{"compound": "bare InP(111)A-(2×2)", "system": "neutral C atom on P's site, 1.80 nm² cell", "method": "r²SCAN+rVV10", "remark": "a carrier lies partly on the slab's underside", "mean length of the C atom's bonds to the host (in the second atomic layer (a threefold site)) [Å]": 2.16, "average C–host bond length in the fourth layer [Å]": 2.21, "mean bond length ⟨d(C–host)⟩ for C at a site in the 6th atomic layer [Å]": 2.21}